Calculated properties

compound & space group & case & method & lattice strain Δd/d_0 of the (110) planes [%] \\
\hline
ordered W0.75Mo0.25O3 & I4mm & +2% equibiaxial strain in (110) & hybrid DFT (HSE06) & -1.454 \\
chalcopyrite CdGeP2 & I-42d & +2.4% biaxial strain in the (110) plane & hybrid DFT (HSE06) & -1.427 \\
Mo3GeSi5 & I4mm & +2% biaxial strain in the (110) plane & DFT (r2SCAN) & -0.652 \\
NiCoFe2 & P4/mmm & -4.5% equibiaxial strain in (110) & DFT (PBEsol) & 3.197 \\
Ga4CuIr3La2 & P-4m2 & -1% equibiaxial strain in (110) & DFT (r2SCAN) & 1.814 \\
Ga2Hg2Sr & P4/nmm & +1% equibiaxial strain in (110) & DFT (r2SCAN) & -0.755 \\
Cd2SnS2Se & I4mm & +1.5% equibiaxial strain in (110) & DFT (r2SCAN) & -0.883 \\
Rh8Ge & I4/mmm & +1.5% equibiaxial strain in (110) & DFT (r2SCAN) & -2.029 \\
Zr2Al2TeSe & P4mm & +2% equibiaxial strain in (110) & DFT (r2SCAN) & -2.901 \\
PbGe3 & P-4m2 & -0.5% equibiaxial strain in (110) & DFT (r2SCAN) & 0.430 \\
WGe2 & I4/mmm & +2.4% equibiaxial strain in (110) & DFT (r2SCAN) & -0.799 \\
Zn2WZr5 & I4/mmm & -2% equibiaxial strain in (110) & DFT (r2SCAN) & 3.573 \\
In12NiCo & I4/mmm & +1.5% equibiaxial strain in (110) & DFT (r2SCAN) & -1.503 \\
Hf3Mn2Pd & P4/mmm & +1% biaxial strain in the (110) plane & DFT (r2SCAN) & -0.883 \\
Fe4PdCo2 & I4mm & -1.6% equibiaxial strain in (110) & DFT (r2SCAN) & 1.303 \\
Ga6Ni2Co3Rh & I4/mmm & -3% equibiaxial strain in (110) & DFT (r2SCAN) & 4.279 \\
CuO & P42/mmc & +0.75% equibiaxial strain in (110) & DFT (r2SCAN) & -1.396 \\
MoHf4Si3 & I4/mcm & -0.8% equibiaxial strain in (110) & DFT (r2SCAN) & 0.408 \\
ordered Ba0.5Sr0.5Cl2 & P4/mmm & +2.4% equibiaxial strain in (110) & hybrid DFT (HSE06) & -1.357 \\
BiZrSc & I4/mmm & -3% equibiaxial strain in (110) & DFT (r2SCAN) & 2.205 \\
BaZnCd6 & P4/mmm & -1% biaxial strain in the (110) plane & DFT (r2SCAN) & 1.324 \\
CuRuMg2 & P4/mmm & +3% equibiaxial strain in (110) & DFT (r2SCAN) & -2.191 \\
LiCu2Au & I-4m2 & +2.4% equibiaxial strain in (110) & DFT (r2SCAN) & -1.554 \\
Ir8Ge & I4/mmm & +1% equibiaxial strain in (110) & DFT (r2SCAN) & -1.196 \\
Mg2Pb2SSe3 & P4mm & -1.5% equibiaxial strain in (110) & hybrid DFT (HSE06) & 0.477 \\
In4Sc5Ge & P4/mmm & -1.5% equibiaxial strain in (110) & DFT (r2SCAN) & 1.147 \\
KNbO3 & P4mm & +2% biaxial strain in the (110) plane & hybrid DFT (HSE06) & -1.139 \\
SnCa6SiO2 & P4/mmm & +2.4% equibiaxial strain in (110) & DFT (r2SCAN) & -1.130 \\
SnCe3La3Mg & P-4m2 & +1% equibiaxial strain in (110) & DFT (PBEsol) & -0.560 \\
VNbY2O8 & I-4m2 & +1% equibiaxial strain in (110) & hybrid DFT (HSE06) & -1.250 \\
RbCl2 & I4/mmm & +1.5% biaxial strain in the (110) plane & hybrid DFT (HSE06) & -0.180 \\
Al2GaP2As & I4mm & +1.5% biaxial strain in the (110) plane & DFT (r2SCAN) & -0.942 \\